Calculated properties

Formula	Symmetry	System	Method	Remark	Result
In<sub>2</sub>Ga<sub>2</sub>P<sub>3</sub>Sb	#38	ε = -2.4% along [100], all other strain components zero	r²SCAN	-	E(ε) − E(0) 5.706 meV per atom; applied uniaxial stress (σ > 0 for tension) -3.085 GPa
SiGe3C4	P-43m	-3% biaxial strain in the (111) plane	LDA	-	E(ε) − E(0) 36.91 meV per atom; mean biaxial stress (tension positive) -18.18 GPa
Sr<sub>2</sub>TiSnO<sub>6</sub>	#87	uniaxial strain ∥ [100]: +1.6%	rigid-ion Morse (force field)	doubtful: this method may have relaxed the cell to another structure than the given one	E(ε) − E(0) 2.403 meV per atom; applied uniaxial stress (σ > 0 for tension) 3.733 GPa
Cu<sub>2</sub>GaInSe<sub>4</sub>	#82	biaxially strained by -1.2% in the (001) plane	GGA-PBE	doubtful: it includes the strain energy of another functional's geometry	E(ε) − E(0) 7.025 meV per atom
Ge<sub>2</sub>SiC	#115	biaxially strained by +2% in the (100) plane	PET-MAD-S 1.6 (machine-learned potential)	-	E(ε) − E(0) 9.326 meV per atom; mean biaxial stress (tension positive) 4.436 GPa
TaWMo	#42	ε = +3% along [100], all other strain components zero	EAM (force field)	-	E(ε) − E(0) 16.63 meV per atom; applied uniaxial stress (σ > 0 for tension) 10.35 GPa
aluminum arsenide	-	shear strain of +2.25% between the [110] and [001] directions	RPBE	-	E(ε) − E(0) 1.903 meV per atom; τ<sub>shear</sub> 1.126 GPa
HfWN<sub>2</sub>	#174	under biaxial strain of -2.25% in the (0001) plane, other dimensions fixed	PET-OMat-S (machine-learned potential)	-	E(ε) − E(0) 26.16 meV per atom; mean biaxial stress (tension positive) -16.67 GPa
Ba<sub>2</sub>ZrSnO<sub>6</sub>	#123	uniaxial strain ∥ [001]: -3%	rigid-ion Morse (force field)	-	E(ε) − E(0) 12.60 meV per atom; applied uniaxial stress (σ > 0 for tension) -9.756 GPa
alpha-zinc orthovanadate	-	under biaxial strain of +2.4% in the (100) plane, other dimensions fixed	r²SCAN	-	E(ε) − E(0) 11.74 meV per atom; mean biaxial stress (tension positive) 6.983 GPa
TeSe<sub>5</sub>	#5	biaxially strained by +1.5% in the (010) plane	GGA-PBEsol	-	E(ε) − E(0) 2.421 meV per atom; mean biaxial stress (tension positive) 1.056 GPa
AgInAsCl	I212121	-1% biaxial strain in the (001) plane	SevenNet-0+D3(BJ) (machine-learned potential)	doubtful: it relaxed to a cell whose proportions differ from the given one's by over 8%	E(ε) − E(0) 0.799 meV per atom; mean biaxial stress (tension positive) -0.436 GPa
WMoS<sub>4</sub>	#187	biaxially strained by -1.5% in the (0001) plane	PET-OMAD-S+D3(BJ) (machine-learned potential)	-	E(ε) − E(0) 7.358 meV per atom; mean biaxial stress (tension positive) -4.975 GPa
rhombohedral barium titanate	#160	biaxially strained by +3% in the (0001) plane	PET-MAD-S 1.6+D3(BJ) (machine-learned potential)	-	E(ε) − E(0) 20.55 meV per atom; mean biaxial stress (tension positive) 7.942 GPa
MgCdSSe	#25	uniaxial strain ∥ [010]: +0.5%	CHGNet 0.3.0 (machine-learned potential)	-	E(ε) − E(0) 0.049 meV per atom; applied uniaxial stress (σ > 0 for tension) 0.114 GPa
BaPbZr<sub>2</sub>O<sub>6</sub>	#25	uniaxial strain ∥ [001]: -1.6%	MACE-MPA-0 (machine-learned potential)	-	E(ε) − E(0) 2.155 meV per atom; applied uniaxial stress (σ > 0 for tension) -2.986 GPa
SiGe	P63mc	-4.5% biaxial strain in the (11-20) plane, other dimensions held	PET-OMAD-S (machine-learned potential)	-	E(ε) − E(0) 54.90 meV per atom; mean biaxial stress (tension positive) -10.07 GPa
Ga5AlP3As3	Pmm2	+2% uniaxial strain along [001], other dimensions held	GFN1-xTB (tight binding)	-	E(ε) − E(0) 2.668 meV per atom; applied uniaxial stress (σ > 0 for tension) 1.843 GPa
GeSi<sub>5</sub>N<sub>8</sub>	#6	biaxially strained by +0.5% in the (010) plane	PET-OMat-S (machine-learned potential)	-	E(ε) − E(0) 0.889 meV per atom; mean biaxial stress (tension positive) 2.528 GPa
rutile (titanium dioxide)	-	biaxially strained by +3% in the (110) plane	LDA	-	E(ε) − E(0) 33.06 meV per atom; mean biaxial stress (tension positive) 16.80 GPa
GaAlAs<sub>2</sub>	#8	biaxially strained by -1% in the (001) plane	PET-OMat-S (machine-learned potential)	-	E(ε) − E(0) 1.792 meV per atom; mean biaxial stress (tension positive) -1.245 GPa
SnGeSe<sub>2</sub>	#6	shear strain of +2.4% between the [001] and [010] directions	LDA	-	E(ε) − E(0) 0.608 meV per atom; τ<sub>shear</sub> 0.335 GPa
Cd4SSeTe2	Pm	under biaxial strain of -2.4% in the (001) plane	GGA-PBEsol	-	E(ε) − E(0) 7.608 meV per atom; mean biaxial stress (tension positive) -1.560 GPa
magnesium oxide	-	biaxially strained by +2.4% in the (111) plane	RPBE	-	E(ε) − E(0) 12.00 meV per atom; mean biaxial stress (tension positive) 7.762 GPa
Ba3Ti2SnO9	Cmmm	+2.4% uniaxial strain along [100], other dimensions held	rigid-ion Morse (force field)	-	E(ε) − E(0) 6.755 meV per atom; applied uniaxial stress (σ > 0 for tension) 6.636 GPa
Ge<sub>2</sub>SbAuTe<sub>5</sub>	#156	biaxially strained by +1% in the (0001) plane	PET-OMat-S (machine-learned potential)	-	E(ε) − E(0) 0.875 meV per atom; mean biaxial stress (tension positive) 0.493 GPa
Mg5Cd3S8	P-4	+1% uniaxial strain along [100], other dimensions held	SevenNet-0 (machine-learned potential)	-	E(ε) − E(0) 0.513 meV per atom; applied uniaxial stress (σ > 0 for tension) 0.676 GPa
MgZn6O7	C2/m	+2.4% uniaxial strain along [010]	rigid-ion Morse (force field)	-	E(ε) − E(0) 4.406 meV per atom; applied uniaxial stress (σ > 0 for tension) 6.335 GPa
Si<sub>5</sub>C<sub>3</sub>	#8	biaxially strained by -2.4% in the (001) plane	Tersoff (force field)	-	E(ε) − E(0) 14.17 meV per atom; mean biaxial stress (tension positive) -7.966 GPa
Ag<sub>6</sub>InSn	#123	biaxially strained by +3% in the (001) plane	LDA	doubtful	E(ε) − E(0) 2.935 meV per atom
Cd<sub>2</sub>SO	#123	biaxially strained by +0.5% in the (110) plane	GGA-PBE	-	E(ε) − E(0) 0.443 meV per atom; mean biaxial stress (tension positive) 0.786 GPa
tetrataenite (NiFe)	-	biaxially strained by +2% in the (001) plane	GGA-PBEsol	doubtful	E(ε) − E(0) 6.851 meV per atom